DFT results

[PET-MAD-S 1.6 (machine-learned potential)] Pt3Ag5 [P4/mmm]: shear modulus (Hill average) = 37.35 GPa, Young's modulus (Hill average) = 101.5 GPa, energy relative to the R-3m structure = 15.31 meV/atom, Poisson's ratio (Hill average) = 0.359, longitudinal speed of sound in a polycrystal = 3.468 km/s, transverse speed of sound in a polycrystal = 1.627 km/s